Computed values

| Formula | Space group | System | Theory | Remark | Result |
|---|---|---|---|---|---|
| amorphous InGaZnO4 quenched at 270 K/ps | - | O atom (bonded to 2 In and 1 Zn; 3.78 Å from the defect) at interstitial H (charge +1; as a hydroxyl; nearest metals Ga at 2.3 Å, Zn at 2.5 Å, Zn at 2.6 Å, Ga at 2.6 Å and Zn at 2.8 Å) | HSE06 on r2SCAN geometries | such values missed their lab check; a learned potential made the glass; includes a lasting rearrangement of the glass | ¹⁷O quadrupolar coupling constant C_Q 3.95 MHz |
| B4 ZnO | - | sulfur-on-oxygen substitution (S_O), direction-averaged, at a neutral defect density of 1e20 cm^-3 | r2SCAN + T-matrix and Boltzmann transport | this method missed its lab check | lattice thermal conductivity κL at 300 K in the mass-only approximation for defect scattering 47.6 W/mK; lattice thermal conductivity at 300 K with defect scattering from force-constant changes only 41.1 W/mK |
| amorphous In-Ga-O with In:Ga = 1:5 | - | O atom (bonded to 3 Ga at 1.84 to 1.98 Å) (the 4th highest in coupling of 4 such), melt-quench model no. 1, without defects | DFT-r2SCAN | such values missed their lab check; a learned potential made the glass | ¹⁷O quadrupolar coupling constant C_Q 5.36 MHz; quadrupolar asymmetry parameter ηQ 0.46 |
| pristine Cu(111) | - | reaction C6H4N3* + H2O → benzotriazole + OH* at a full inhibitor layer of benzotriazole (bound by benzotriazole → C6H4N3* + ½ H2; 4.7 per nm²), supercell area 1.48 nm², p_gas = 10 Pa | transition-state theory on optB88-vdW//r2SCAN+rVV10 | r2SCAN+rVV10 missed its lab check on layers' densities and losses; includes a rearrangement of the surface; other bonds change too | log10(r_net / s⁻¹) per site at 150 °C, competing reactions neglected -5.0; log10(r_net / s⁻¹) per site at 250 °C, competing reactions neglected -2.7; log10(r_net / s⁻¹) per site at 350 °C, competing reactions neglected -1.3; log10(r_net / s⁻¹) per site at 450 °C, competing reactions neglected -0.2 |
| CaCu2Ge2 | I4/mmm | r2SCAN structure | r2SCAN+SOC + Boltzmann transport with a constant mean free path | the same calculation in r2SCAN missed its lab check | single-band carrier concentration at 295 K from the absolute value of the mean RH 6.25 ×10²² cm⁻³; Hall mobility μH at 295 K per nanometer of mean free path 0.798 cm²/(V s) |
| bare Si(100) in the p(2×2) buckled-dimer reconstruction | - | C atom (bonded to 3 H and C; C-C 1.51 Å) of intact adsorbed AlEt3, θ = 0.85 nm⁻² | HSE06 ΔSCF on r2SCAN+rVV10 geometries | its lab check passed, but had no case like this; at best metastable, as a reacted form is lower | EB(C 1s) (adsorbate-free surface E_vac = 0, calibrated to one experimental line) 289.32 eV |
| Cl impurity at the (10-12) symmetric tilt boundary with [1-210] tilt axis in hexagonal close-packed Ru | - | 1 solute atom per 0.69 nm² | RPBE | only its sign in r2SCAN was checked against measurements | solute-induced change in the work of separation per solute atom in the Rice-Wang model, solute staying where cleavage leaves it (negative = embrittling) -4.25 eV |
| the reaction MoO(EtCp)* → MoO* + (EtCp)* on Mo(110) | - | - | r2SCAN+rVV10//rev-vdW-DF2 | the same calculation in rev-vdW-DF2 missed its lab check; the saddle has no imaginary mode on a rigid slab | ETS − EIS, with the adsorbed reactant as initial state 0.91 eV |
| amorphous HfO2 surface bearing 6.7 OH per square nanometre | - | etch step *Hf + *OH + HBr(g) → *Hf-Br + H2O(g) (HBr turning OH into H2O), cell area 1.19 nm² | rev-vdW-DF2//r2SCAN+rVV10 | not checked against measurements; one patch of a glass that a learned potential made | reactant adsorption energy before reaction (negative means binding) -0.45 eV; overall reaction energy, separated reactants to separated products -0.54 eV; minimum ΔE_rxn over the sites sampled (separated reactants → separated products) -0.67 eV; energy of the adsorbed products relative to the separated reactants, before desorption -1.06 eV; ΔE_des of the gaseous product 0.53 eV |
| Cl-for-Al substitution at the Σ5 (210)[001] symmetric tilt grain boundary in NiAl of CsCl type | - | one segregated atom for every 0.73 nm² of boundary | DFT-PBEsol | not checked against measurements; a lower, rearranged form isn't counted | effect of solute on work of separation, per solute atom, Rice-Wang (positive = cohesion-enhancing, negative = embrittling), ground-state solute site on either fracture surface -2.84 eV |
| 4H-SiC | P63mc, No. 186 | zinc interstitial (Zn_i), in the lowest-energy configuration along its migration path | DFT-PBEsol | not checked against measurements | minimum eigenvalue of the elastic dipole tensor P(q = +2), electron chemical potential at the VBM (positive for a defect that expands the host) 11.1 eV; intermediate principal value of the elastic dipole tensor (positive = expansive) for charge state +2, Fermi level at the VBM 20.3 eV; largest eigenvalue of the defect force-dipole tensor at charge +2, with the Fermi level at the valence band edge (positive when the defect expands the lattice) 20.3 eV |
| an isolated pair of neutral Mn and Te atoms | - | lowest electronic state found, head-on collision, by centre-of-mass energy | scalar-relativistic CCSD(T) | not checked against measurements; less sure, as one determinant describes the pair poorly | minimum interatomic separation R_min in a collision at 30 eV 1.408 Å |
| reaction [Ir(H2O)6]³⁺ ⇌ [Ir(OH)(H2O)5]²⁺ + H⁺ in aqueous solution | - | - | PBE0-D3(BJ)/SMD//B3LYP-D4 with no outer waters and a literature proton hydration energy | the same calculation in ωB97M-V/SMD missed its lab check; the method's mean absolute error on like measurements is 4.1 log units | acid ionization constant (pK_a) at 25 °C -1.5 |
| a-In–Ga–Zn–O with cation ratio In:Ga:Zn = 3:1:1 | - | O atom (neighbours Ga at 1.88 Å (which has 4 O), Zn at 2.17 Å (4 O), In at 2.20 Å (6 O), In at 2.23 Å (5 O); 2.69 Å from the defect) at an O vacancy (charge +2; the missing O was bonded to 3 In and 1 Ga; nearest metals Ga at 2.1 Å, In at 2.5 Å, In at 2.5 Å, In at 2.7 Å and In at 3.3 Å) | DFT-r2SCAN | such values missed their lab check; a learned potential made the glass | ¹⁷O quadrupolar coupling constant C_Q -2.74 MHz; quadrupolar asymmetry parameter ηQ 0.60 |
| a free-standing (110) film of 10 cation layers cut from rock salt (Fm-3m) MgO | - | 2×2 cell, with 5 H2O taken up on each face per 50 Å² cell | r2SCAN+rVV10 | not checked against measurements | d_1,2 (cation layers numbered from the surface, mean of both surfaces) 1.552 Å; d_2,3 (cation layers numbered from the surface, mean of both surfaces) 1.453 Å; d_3,4 (cation layers numbered from the surface, mean of both surfaces) 1.492 Å; d_4,5 (cation layers numbered from the surface, mean of both surfaces) 1.476 Å; d_5,6 (cation layers numbered from the surface, mean of both surfaces) 1.485 Å |
| reaction of adsorbed cyclo[CH(O)CHCHCHCH] with adsorbed O to adsorbed cyclo[CCHCH(O)CHCH] and OH on W(110) | - | - | optB88-vdW//rev-vdW-DF2 | not checked against measurements | ΔE of reaction with adsorbates at infinite separation 1.12 eV |
| bare Pnma-NiSi(010) (shortest cell edge along b) | - | O atom (bonded to 2 Si of the surface; one of 2 alike) of reacted O2 (split into 2 × O (on Si)), θ = 0.89 nm⁻² | r2SCAN on r2SCAN+rVV10 geometries | the thin slab distorts; the surface is metastable, as it has a lower form; other products may be lower | Q_Bader of O (ground state) -1.59 e; atoms-in-molecules (AIM) charge on O with the core vacancy present and its charge counted -0.98 e; increase in the adsorbate's Bader electron population with the core hole (an overestimate of the charge transfer) 0.40 |
| Ti5Si3 | P63/mcm, No. 193 | Sn dissolved, chemical-potential range limited by precipitation of the pure elements or by vacancies forming spontaneously, without other compounds as competing phases | PBEsol on r2SCAN geometries | the same calculation in r2SCAN missed its lab check; this route is in doubt | activation energy for Ti-vacancy-mediated diffusion at equilibrium under Ti-rich conditions, referenced to the most stable site 7.94 eV; equilibrium Ea for Ti-vacancy-assisted diffusion from the ground-state site, Si-rich 3.91 eV |
| β-Si3N4(0001) surface terminated with 6.0 NH2 and 6.0 NH per nm² | - | band of the antisymmetric N-H stretch of weakly hydrogen-bonded NH2 bonded to Si (4 modes per cell) at the reacting site after the step N-H* + MoF6 → N-MoF5* + HF, simulation cell of 1.5 nm² | r2SCAN+rVV10 | such values missed their lab check in r2SCAN+rVV10; the product may have lower forms; rough for a hydrogen-bonded group | anharmonic vibrational frequency in the Morse approximation 3455 cm⁻¹ |
| amorphous In-Ga-O with In:Ga = 2:1 | - | O atom (bonded to 1 In and 2 Ga; to 1 In and 3 Ga without the defect; 3.64 Å from the defect) at interstitial H (charge -1; as a hydroxyl; nearest metals In at 2.4 Å, In at 2.5 Å, In at 2.6 Å, Ga at 2.8 Å and In at 3.1 Å) | DFT-r2SCAN | such values missed their lab check; a learned potential made the glass; the structure isn't a minimum in HSE06; it may ionize in a larger cell; metals trap two of the electrons, and in HSE06 such forms are almost never as stable as charge +1 | ¹⁷O quadrupolar coupling constant C_Q -2.92 MHz; quadrupolar asymmetry parameter ηQ 0.88 |
| the aqueous cleavage of the Si-Ge bond of Si(GeH3)(OH)2-GeH3 (a cluster model of SiGe) by HO2⁻ (keeping its O-O bond) | - | 3 further explicit waters, etchant at 1 mol/L, associative path | ωB97M-V/SMD//B3LYP-D4 | this method missed its lab check | Gibbs free energy of the product complex relative to the separated reactants at 25 °C -90.0 kJ mol⁻¹ |
| the gas-phase dissociation Ru(CO)4(PH3)⁺ → Ru(CO)3(PH3)⁺ + CO | - | - | ωB97M-V//ωB97X-D3(BJ) | not checked against measurements; far from the other functionals | E_diss at 0 K 1.07 eV |
| alpha-quartz SiO2 | P3221, No. 154 | defect pair of an arsenic-on-silicon substitution and an oxygen vacancy (As_Si–V_O), M_tot = 1 μ_B at q = 0, M_tot = 0 μ_B at q = -1 | HSE06 + one-dimensional multiphonon theory | depends on where the coupling is taken; such values missed their lab check badly, and real capture can be far faster | direct MPE electron capture cross section at 300 K (initial charge 0) 2.1e-15 cm²; direct MPE electron capture cross section at 150 K (initial charge 0) 1.5e-15 cm²; direct MPE electron capture cross section at 450 K (initial charge 0) 3e-15 cm²; direct multiphonon rate coefficient for electron capture at T = 300 K into the defect with initial charge q = 0 3.5e-08 cm³/s; activation energy of the electron capture cross-section near 300 K, charge state 0 0.02 eV |
| the gas-phase reaction [ZrMe4]2 → 2 ZrMe4 | - | - | a collision-limit estimate on ωB97M-V//PBE0-D3(BJ) | not checked against measurements; at the collision or kT/h limit | upper limit of log10 k∞ (k∞ in s⁻¹) at 200 °C 13.0 |
| Y/Gd co-doped Hf0.5Zr0.5O2 (6.25/6.25 cat.%, antipolar o-phase, Pbca) with 3.12% of its O sites vacant for charge balance | - | relaxed lattice parameters and positions (zero stress), one Hf14Zr14Y2Gd2O62 SQS, no configurational averaging | DFT-PBEsol | not checked against measurements | relative energy (polar Pca2_1 phase = 0) -1.0 meV per formula unit |
| O_Cl defect in a free-standing BiOCl monolayer | - | - | rev-vdW-DF2 | - | stable defect charge q (EF = midgap) -1 e |
| [Fe(C2H3N3)(H2O)5]2+ (solvent: water) | - | octahedral, quintet, ligand bound by 1 ring N, protonated at ring N; ligand, in any protonation state: 1,2,4-triazole | ωB97M-V/SMD//B3LYP-D4 with 12 explicit outer waters | - | combined IAO charge of all outer-sphere H2O molecules 0.56 e |
| CF2C(O)OH⁺ + F + 2e⁻ channel in electron ionization of gaseous CF3COOH | - | parent molecule: trifluoroacetic acid | r2SCAN-D4//ωB97X-D3(BJ) | - | 0 K thermochemical limit for the reaction 13.85 eV |
| InSe(1L)/Ga2Te3(1L) stack (polar Ga2Te3, α-In2Se3 prototype) | - | 1×1 InSe on the octahedral side of a 1×1 polar layer, the latter strained to match with its dipole pointing away from the interface | rev-vdW-DF2 with spin-orbit coupling | not checked against measurements; rough, as the gap is nearly or fully closed | E_VBM(Γ) − E_vac (top side) -5.010 eV; layer 1 character of the valence-band maximum (bottom layer = 1) 100 %; layer 2 character of the valence-band maximum (bottom layer = 1) 0.00 %; EC − E_vac (vacuum above, CBM at k = Γ + 0.96(M − Γ)) -5.092 eV; layer 1 contribution to the CBM (layers counted from the bottom) 94 %; layer 2 contribution to the CBM (layers counted from the bottom) 6 % |
| fluorinated α-Al2O3(0001), with 15.3 bridging F per nm², after replacing 1.5 O per nm² by 2 F each | - | 1.37 nm² cell | RPBE//r2SCAN+rVV10 | a rebuilt layer, which a real surface needn't reach | modification-induced vacuum level shift, measured against the potential deep inside the slab 0.94 eV |
| W(110)/a-Al2O3/W(110) stack with 6.2 extra O atoms per nm² | - | O atom (bonded to 1 Al at 1.74 Å and 3 W at 2.03 to 2.41 Å; 1.2 Å outside the electrode's outer plane) in a stack | PBEsol ΔSCF on r2SCAN geometries | atoms' shifts narrowly missed their lab check; one small model of the interface; the stack has a lower, rebuilt form; the shift's zero is unsure by a few tenths of an eV | ΔBE(O 1s) vs. the mean in amorphous Al2O3 at 3–5.5 Å from the metal -0.47 eV; O 1s BE shift excluding final-state screening, referenced to the mean line of the amorphous Al2O3 region 3 to 5.5 Å from the metal 0.90 eV; final-state (relaxation) component of the O 1s chemical shift referenced to the mean peak position in amorphous Al2O3 at 3 to 5.5 Å from the metal -1.37 eV |
| Si–O bond cleavage in Si(OH)2F-OSi(OH)3 (SiO2 cluster model) by HF with acetic acid in aqueous solution | - | associative reaction path, 1 M etchant as a preformed complex, 3 added explicit waters | LC-ωPBE-D3(BJ)/SMD//B3LYP-D4 | this method missed its lab check | Gibbs free energy of the product complex relative to the separated reactants at 25 °C 4.7 kJ mol⁻¹ |